ordered Sr₀.₅Ca₀.₅O₂ [#12]; PBEsol; direction-averaged optical dielectric constant 3.385; direction-averaged n(0) 1.840